| formula | space group | case | method | calculated band gap [eV] |
|---|---|---|---|---|
| ordered Sn$_{0.5}$Ge$_{0.25}$Si$_{0.25}$ | Pmm2 | (100) plane strained biaxially by +1.5%, remaining dimensions unchanged | PBEsol | 0.0 |
| AlSiGeTaO8 | I-4m2 | +0.5% biaxial strain in the (001) plane | HSE06@PBE | 5.7 |